monoclinic HfO2 in P21/c, interstitial F next to interstitial H, net spin 1 μB at charge -1 and 0 μB at charge -2, in a metastable form at charge -2 / r²SCAN (remark: one charge is never the lowest (negative U); the pair isn't bound at some charges; one charge would lose its carrier to a band; the host also self-traps holes; such values missed their lab check) / full width at half maximum of the emission band at 0 K for hole capture at charge -2 0.43 eV